Simulation summary

HSEsol gives orthorhombic SrCa2Ga4 [Immm] a density of states within about 0.2 eV of the Fermi level of 0.425 states/eV per atom.
MACE-MPA-0 (machine-learned potential) gives hexagonal LuAuO2 [P63/mmc] a bulk modulus of 132 GPa.
hybrid DFT (HSE06) predicts that tetragonal Pd3Au [I4/mmm] (at 2 GPa) has a volume of 15 Å³/atom.
PET-OMat-S (machine-learned potential) predicts that rhombohedral KScIn2Br6 [R3] has an elastic constant C44 of 5.22 GPa, a Poisson's ratio (Hill average) of 0.378, a longitudinal speed of sound in a polycrystal of 2.138 km/s, a transverse speed of sound in a polycrystal of 0.946 km/s and an elastic Debye temperature of 94.67 K.
PET-MAD-S 1.6 (machine-learned potential) predicts that hexagonal CaPdTe [P-6m2] has a lowest optical phonon at the zone centre (negative if imaginary) of 68.12 cm⁻¹.
MS2 gives zinc-blende CdTe (ε_[001] = +3%, uniaxial) an energy relative to the unstrained cell of 2.405 meV/atom and a uniaxial stress, positive in tension of 0.779 GPa.
PBEsol+U predicts that tetragonal DyYV2O8 [I-4m2] (remark: doubtful: it includes the strain energy of another functional's geometry) has an energy of mixing from YVO4 and DyVO4 in the I41/amd structure of -0.123 meV/atom.
r²SCAN+rVV10 gives rhombohedral GeTe [R-3m] a lattice constant a of 4.015 Å, a lattice constant c of 24.43 Å, a density of 5.848 g/cm³ and a mean distance to the nearest neighbour of 2.748 Å. Experiment gives GeTe (R3m) a density of 6.14 g/cm³.